First-principles data

## CsLiS (P63/mmc)
DFT (PBEsol) results
long-wavelength refractive index (mean over directions): 2.009
birefringence (extraordinary less ordinary index): 0.139

## CaISbSr (#160)
DFT (PBEsol) results
long-wavelength refractive index (mean over directions): 2.654

## ScBS3 (R-3c)
DFT (PBEsol) results
long-wavelength refractive index (mean over directions): 2.809

## Al₂C₂Sr (#164)
DFT (PBEsol) results
long-wavelength refractive index (mean over directions): 3.206

## CdIn₂O₆Si (#148)
DFT (PBEsol) results
long-wavelength refractive index (mean over directions): 2.192

## MgSr₂Te₃ (#164)
DFT (PBEsol) results
long-wavelength refractive index (mean over directions): 2.651
birefringence (extraordinary less ordinary index): 0.010

## Ba₄Cl₃I₂Sb (#8)
DFT (PBEsol) results
remark: doubtful
long-wavelength refractive index (mean over directions): 2.060

## LuO₈Si₂Ta (#119)
DFT (PBEsol) results
long-wavelength refractive index (mean over directions): 2.052
birefringence (extraordinary less ordinary index): 0.079

## NaYSSe (R3m)
DFT (PBEsol) results
long-wavelength refractive index (mean over directions): 2.417
birefringence (extraordinary less ordinary index): -0.345

## TiO2 (Pmmn)
DFT (PBEsol) results
remark: doubtful
long-wavelength refractive index (mean over directions): 2.347
observed: TiO2 (phase not stated): refractive index 2.9 (at 488 nm, 298 K)

## AlBCu₂Se₄ (#82)
DFT (PBEsol) results
long-wavelength refractive index (mean over directions): 3.011

## Al₂B₄N₅Sb (#146)
DFT (PBEsol) results
long-wavelength refractive index (mean over directions): 2.578
birefringence (extraordinary less ordinary index): 0.053

## Li₂SrTe₂ (#164)
DFT (PBEsol) results
long-wavelength refractive index (mean over directions): 2.381
birefringence (extraordinary less ordinary index): -0.001

## Ca₂S₃Sn (#71)
DFT (r2SCAN) results
long-wavelength refractive index (mean over directions): 2.817

## YLuGe2O7 (C2)
DFT-LDA results
long-wavelength refractive index (mean over directions): 1.883

## AsB₃O₆ (#5)
DFT (PBEsol) results
long-wavelength refractive index (mean over directions): 1.796

## KS₂Sc (#164)
DFT (PBEsol) results
long-wavelength refractive index (mean over directions): 2.402
birefringence (extraordinary less ordinary index): -0.422

## CFN₂Y (#63)
DFT (PBEsol) results
long-wavelength refractive index (mean over directions): 2.060

## AuAsO2 (P21/m), +1.6% biaxial strain in the (001) plane
DFT (r2SCAN) results
long-wavelength refractive index (mean over directions): 2.490

## Mg2SiTe4 (I-42m)
DFT (PBEsol) results
long-wavelength refractive index (mean over directions): 2.604

## Hf₂N₂Se (#164)
DFT (PBEsol) results
long-wavelength refractive index (mean over directions): 3.136

## LiMgRbSe₂ (#119)
DFT (PBEsol) results
long-wavelength refractive index (mean over directions): 2.084
birefringence (extraordinary less ordinary index): -0.080

## Zr2SnGeO8 (Cmmm)
DFT (PBEsol) results
long-wavelength refractive index (mean over directions): 2.198

## CdMgO₂ (#59)
DFT (PBEsol) results
long-wavelength refractive index (mean over directions): 2.198